Simulation summary

Crystal, Space group, Case, Method, Remark, Result
Pb4SnS5, C2/m, "(110) surface, 7.8 Å film", r²SCAN, -, surface energy per unit area 0.35 J/m2
Hf2S2SeTe, P1, "P atom occupying a S lattice site (PS) (site 2 of 4), 1 of 8 replaced", r2SCAN+D3(BJ), -, energy of substitution 2.49 eV
Hg2Zn3Se5, Cm, -, r²SCAN, -, calculated widest band gap in the vicinity of the Fermi level 0.583 eV; calculated HOMO-LUMO energy gap ΔEHL 0.583 eV
MgZn4S3Te2, R3m, -, PET-OMAD-S (machine-learned potential), -, G_VRH 20.37 GPa; VRH Young's modulus 54.51 GPa; elastic stiffness coefficient c11 87.67 GPa; elastic stiffness coefficient c12 40.75 GPa; elastic stiffness coefficient c13 33.70 GPa; elastic stiffness coefficient c33 115.4 GPa
AlGaS2I2, Pc, -, HSE06+D3(BJ), -, volume per atom 28.1 A^3/atom
ZnInPS, R3m, -, HSE, -, calculated Eg 1.68 eV
D88 Ti5Si3, -, "Fe atom occupying a Ti lattice site (FeTi) (15-fold site), 1 of 20 replaced", HSE, doubtful: it includes the strain energy of another functional's geometry, energy of substitution 1.83 eV
Au5CuBi, P4/mmm, "Ag atom occupying a Cu lattice site (AgCu), 1 of 4 replaced", DFT-LDA, -, electronic DOS in a window of about ±0.4 eV centered on the Fermi energy 0.365 states/eV per atom
Ta6Mo5Co(001) surface, Immm, 6.7 Å thick, WC, -, electronic DOS in a window of about ±0.2 eV centered on the Fermi energy 1.093 states/eV per atom; electron spin polarization in an energy window around EF -3.46 %; highest spin moment of any atom 1.053 μB
CaAg4Zn2(100) surface, I4/mmm, 10.4 Å thick, PET-OMat-S (machine-learned potential), -, surface energy per unit area 0.85 J/m2
Rb2Li2ZrTe4, C2, "neutral Rb vacancy (VRb), pure-element reservoirs, 36-atom supercell", r2SCAN+D3(BJ), doubtful: it includes the strain energy of another functional's geometry, E_f 3.50 eV
GaAl2Te3, C2/m, "nanosheet, 2 monolayers", HSE06+D3(BJ), -, calculated Eg^dir 2.334 eV
CsRbAuCl(11-20) surface, R3m, 14.4 Å thick, MS0, -, calculated Eg 3.05 eV
RuPt4Pd, P4/mmm, -, HSE, -, electronic DOS in a window of about ±0.2 eV centered on the Fermi energy 0.960 states/eV per atom
Zr5TaSb2, C2/c, "As atom occupying a Sb lattice site (AsSb), 1 of 8 replaced", BEEF-vdW, doubtful: it includes the strain energy of another functional's geometry, energy of substitution -0.35 eV
Nb5Cr4Fe, P4/mmm, "(101) surface, 6.0 Å film", r²SCAN, -, electronic DOS in a window of about ±0.2 eV centered on the Fermi energy 0.885 states/eV per atom; electron spin polarization in an energy window around EF -7.81 %; highest spin moment of any atom 3.638 μB
Nb3GaC, Cmcm, "Ti atom occupying a Nb lattice site (TiNb) (14-fold site), 1 of 18 replaced", r2SCAN+rVV10+SOC, -, electronic DOS in a window of about ±0.4 eV centered on the Fermi energy 0.430 states/eV per atom
In5Ga2As7, R3m, "neutral In vacancy (VIn) (site 2 of 5), 42 atoms per supercell", r²SCAN, "doubtful: the moment doesn't fit the electron count, so bands are partly filled on this k-mesh", total magnetization of the cell 0.555 μB; highest spin moment of any atom 0.126 μB
Ag5Al3, -, "(100) film, about 9 Å thick ({103} on the underlying tetragonal axes), with Pd for the outermost Ag", DFT-LDA, doubtful, electronic DOS in a window of about ±0.2 eV centered on the Fermi energy 0.380 states/eV per atom
Ta10Nb, C2/m, -, GGA-PBEsol, without LO-TO splitting, highest phonon wavenumber at q = 0 (without LO–TO splitting) 186 cm^-1
RbScCr2O8, C2/m, "F atom occupying an O lattice site (FO) (site 1 of 3), 1 of 24 replaced", r2SCAN+rVV10, doubtful: it includes the strain energy of another functional's geometry, energy of substitution -0.80 eV
Co5Pt2, C2/m, "(100) surface, 8.0 Å film", r²SCAN, -, ⟨dNN⟩ 2.465 angstrom; vertical distance between the film's topmost and bottommost nuclei 7.082 angstrom; min. internuclear distance 2.428 angstrom
L1₂-ordered Pt3Ag(311) surface, -, 4.8 Å thick, HSE, doubtful: it includes the strain energy of another functional's geometry, surface energy per unit area 1.69 J/m2
Ta6CrRu, I4/mmm, -, vdW-DF-cx, doubtful: it includes the strain energy of another functional's geometry, formation energy from the elements -0.14 eV atom⁻¹
Hf3ZrTa2W2Si4, Pm, -, MACE-MPA-0 (machine-learned potential), -, K0 202 GPa
La5GeSi2, Fmmm, "neutral La vacancy (14-fold site), 32-atom cell, from the pure elements", BEEF-vdW, doubtful: it includes the strain energy of another functional's geometry, E_f 0.88 eV
Ti6Zn7, R-3m, -, r²SCAN, doubtful, formation energy from the elements -0.26 eV atom⁻¹
Pt3In(0001) surface, P63/mmc, 9.2 Å thick, OFR2, -, electronic DOS in a window of about ±0.2 eV centered on the Fermi energy 1.098 states/eV per atom
Sc7Hf2, P-31m, "Y atom occupying a Sc lattice site (YSc) (next to 2 Hf and 10 Sc), x_Y = 4.76%", r²SCAN, -, "unit cell dimension a 5.620 angstrom; c lattice constant 8.041 angstrom; ⟨dNN⟩ (dopant site, 12-fold coordination) 3.308 angstrom; volume change per atom 1.079 %"
Ta4CuTe4Se4, I-4m2, "neutral Te vacancy (VTe), pure-element reservoirs, 26-atom supercell", PET-OMat-S (machine-learned potential), -, E_f 1.78 eV
hcp Hf, P63/mmc, "(0001) surface, 7.5 Å film", rSCAN, doubtful: it includes the strain energy of another functional's geometry, surface energy per unit area 1.97 J/m2
MgCd2Zn2S5(010) surface, Cm, 3.9 Å thick, HISS+SOC, doubtful: it includes the strain energy of another functional's geometry, surface energy per unit area 0.41 J/m2